electron-impact ion-pair formation from gas-phase GaCl2(NH3) giving GaCl(NH3)⁺ and Cl⁻
functional: B2GP-PLYP-D3(BJ)//ωB97X-D3(BJ)
remark: not checked against measurements
thermochemical threshold at 0 K: 7.09 eV

gas-phase dissociative electron attachment e⁻ + Mo(OMe)4 → Mo(OMe)3 + OCH3⁻
functional: B2GP-PLYP-D3(BJ)//ωB97X-D3(BJ)
remark: not checked against measurements; a ground state's spin is unsure
thermochemical threshold at 0 K: 1.82 eV

dissociative electron attachment to gas-phase CF3CH=CHF giving H⁻ + CF3CHCF, parent molecule: (E)-1,3,3,3-tetrafluoropropene
functional: PBE0-D3(BJ)//ωB97X-D3(BJ)
remark: not checked against measurements
thermochemical threshold at 0 K: 4.10 eV

the gas-phase dissociative electron attachment e⁻ + TaFCl2 → TaFCl + Cl⁻
functional: CCSD(T)//ωB97X-D3(BJ)
remark: not checked against measurements; a ground state's spin is unsure
thermochemical threshold at 0 K: 1.33 eV

reaction ZrCl(NH2)2(g) + e⁻ → ZrCl(NH2)(g) + NH2⁻(g)
functional: CCSD(T)//ωB97X-D3(BJ)
remark: not checked against measurements; a ground state's spin is unsure
thermochemical threshold at 0 K: 3.91 eV

gas-phase ion-pair formation e⁻ + SnMe3(SiCl3) → SnMe3⁺ + SiCl3⁻ + e⁻
functional: ωB97M-V//ωB97X-D3(BJ)
remark: not checked against measurements
thermochemical threshold at 0 K: 6.33 eV

gas-phase dissociative ionization e⁻ + PCl2(OEt) → PCl(OEt)⁺ + Cl + 2 e⁻
functional: r2SCAN-D4//ωB97X-D3(BJ)
remark: not checked against measurements
thermochemical threshold at 0 K: 10.96 eV

the gas-phase dissociative ionization e⁻ + Mo(CO)5(OH2) → Mo(CO)4(OH2) + CO⁺ + 2 e⁻
functional: r2SCAN-D4//ωB97X-D3(BJ)
remark: not checked against measurements
thermochemical threshold at 0 K: 15.42 eV

gas-phase dissociative ionization e⁻ + MoCp(allyl)(CO)2 → MoCp(CO)2 + allyl⁺ + 2 e⁻
functional: ωB97M-V//ωB97X-D3(BJ)
remark: not checked against measurements
thermochemical threshold at 0 K: 11.38 eV

gas-phase ion-pair formation e⁻ + AsCl2(SMe) → AsCl2⁺ + SMe⁻ + e⁻
functional: ωB97M-V//ωB97X-D3(BJ)
remark: not checked against measurements
thermochemical threshold at 0 K: 9.27 eV

reaction NbO(OH)(g) + e⁻ → NbO⁺(g) + OH(g) + 2e⁻
functional: PBE0-D3(BJ)//ωB97X-D3(BJ)
remark: not checked against measurements
thermochemical threshold at 0 K: 11.76 eV

dissociative ionization of gas-phase CF3SH by electron impact to give CF2SH⁺ + F + 2e⁻, parent molecule: trifluoromethanethiol
functional: ωB97M-V//ωB97X-D3(BJ)
remark: not checked against measurements
thermochemical threshold at 0 K: 12.73 eV

gas-phase DEA channel Sn(OH) + e⁻ → Sn⁻ + OH
functional: B2GP-PLYP-D3(BJ)//ωB97X-D3(BJ)
remark: not checked against measurements
thermochemical threshold at 0 K: 2.61 eV

electron-impact ion-pair formation from gas-phase Co(CO)(NO)(PH3) producing Co(CO)(NO)⁻ and PH3⁺
functional: CCSD(T)//ωB97X-D3(BJ)
remark: not checked against measurements; some of this molecule's thresholds have a large triples correction
thermochemical threshold at 0 K: 9.68 eV

electron-impact ion-pair formation from gas-phase SiH3F giving SiH3⁺ and F⁻
functional: CCSD(T)//ωB97X-D3(BJ)
remark: not checked against measurements
thermochemical threshold at 0 K: 11.20 eV

reaction Ni(PF3)2(g) + e⁻ → Ni(PF3)⁺(g) + PF3(g) + 2e⁻
functional: PBE0-D3(BJ)//ωB97X-D3(BJ)
remark: not checked against measurements
thermochemical threshold at 0 K: 8.75 eV

gas-phase electron-impact dissociative ionization MnCl(CO)2 + e⁻ → CO⁺ + MnCl(CO) + 2e⁻
functional: CCSD(T)//ωB97X-D3(BJ)
remark: not checked against measurements; spin-contaminated
thermochemical threshold at 0 K: 14.63 eV

gas-phase DEA channel Ru(O2CH) + e⁻ → Ru⁻ + O2CH
functional: CCSD(T)//ωB97X-D3(BJ)
remark: not checked against measurements; an atom's spin-orbit lowering may be too small
thermochemical threshold at 0 K: 2.84 eV

gas-phase dissociative ionization e⁻ + TiMeF2 → TiMeF⁺ + F + 2 e⁻
functional: ωB97M-V//ωB97X-D3(BJ)
remark: not checked against measurements
thermochemical threshold at 0 K: 13.59 eV

the gas-phase dissociative ionization e⁻ + C3F8 → n-C3F7 + F⁺ + 2 e⁻, parent molecule: octafluoropropane
functional: r2SCAN-D4//ωB97X-D3(BJ)
thermochemical threshold at 0 K: 22.67 eV

dissociative ionization of gas-phase MoOCl by electron impact to give MoCl⁺ + O + 2e⁻
functional: r2SCAN-D4//ωB97X-D3(BJ)
remark: not checked against measurements
thermochemical threshold at 0 K: 14.60 eV

the gas-phase dissociative ionization e⁻ + iPrNH2 → CH3CH(CH2)NH2⁺ (rearranged) + H + 2 e⁻, parent molecule: isopropylamine
functional: r2SCAN-D4//ωB97X-D3(BJ)
thermochemical threshold at 0 K: 8.93 eV

dissociative ionization of gas-phase GeCl(NH2)3 by electron impact to give Ge(NH2)3⁺ + Cl + 2e⁻
functional: ωB97M-V//ωB97X-D3(BJ)
remark: not checked against measurements
thermochemical threshold at 0 K: 10.30 eV

electron-impact ion-pair formation from gas-phase IrO2Br giving IrO2⁺ and Br⁻
functional: B2GP-PLYP-D3(BJ)//ωB97X-D3(BJ)
remark: not checked against measurements
thermochemical threshold at 0 K: 10.11 eV